Simulation summary

At the r2SCAN+SOC level, HfTaNb4N6 (space group Pm) shows a density of states N(E) averaged over approximately E$_F$ ± 0.4 eV of 0.272 states/eV per atom.

According to rVV10, a sheet of BiInI2Br4 (space group P1) (2 layers) has an ionization potential of 6.72 eV.

At the DFT-r2SCAN level, the (0001) surface of alpha-gallium oxide (space group R$\bar{3}$c) (slab thickness = 9.0 Å) shows a CBM depth below vacuum of 3.66 eV. Experimentally, Ga2O3 (β) has an electron affinity of 4 eV (bulk).

At the DFT (LDA) level, the (11-20) surface of AuAgIn (space group R3m) (6.2 Å film) shows an E$_{vac}$ − E$_F$ of 4.45 eV.

At the DFT (LDA) level, CdNi$_2$O$_4$ (space group Fd$\bar{3}$m) shows a formation energy from the elements of -1.14 eV per atom.

According to DFT-PBE, a zinc substitutional (ZnIn) in bcc indium (1 in every 32 substituted) has a unit-cell edge length a of 3.796 Å, an average distance from the dopant site to its 8 nearest neighbors of 3.107 Å and a ΔV$_{atom}$/V$_{atom}$ of -1.258 %.

According to DFT-PBEsol, a neutral vacant calcium site (VCa) in calcite (calcium carbonate) (supercell size: 40 atoms) has a M$_{tot}$ per cell of 2 μ_B and a highest spin moment of any atom of 0.132 μ_B.

At the DFT-r2SCAN level, the (0 1 0) surface of ferroelectric sodium nitrite (slab thickness = 11.0 Å) shows a calculated VBM–CBM gap of 2.38 eV. As measured, bulk NaNO2 (Imm2) has an optical gap of 3.14 eV (293 K).

According to DFT-r2SCAN, the (11$\bar{2}$0) surface of LaTiAl$_4$ (space group P6/mmm) (slab thickness = 4.5 Å) (remark: doubtful) has a density of states N(E) averaged over approximately E$_F$ ± 0.2 eV of 0.675 states/eV per atom.

At the DFT-r2SCAN level, a free-standing 2D crystal of 3R-molybdenum disulfide (3-layer-thick film) shows a calculated VBM–CBM gap of 1.09 eV.

According to WC, CoCu$_2$ (space group I4/mmm) has a magnetic moment per atom of 0.52 μB per atom.

According to DFT-PBE, the (1 1 0) surface of cubic CsO$_4$Cl (slab thickness = 11.4 Å) (remark: doubtful: the cells may differ in a second way, such as a distortion that only some of them made, so their differences needn't come from the stated change) has a CBM depth below vacuum of 1.77 eV.